Computed values

Q: What does HSE06 hybrid DFT give for LaAuO3 in Pbcm, no. 57?
A: The calculated band-gap energy is 3.51 eV.

Q: What does HSE06 hybrid DFT give for C7H16ClNO4 in P21, no. 4?
A: The calculated band-gap energy is 7.25 eV.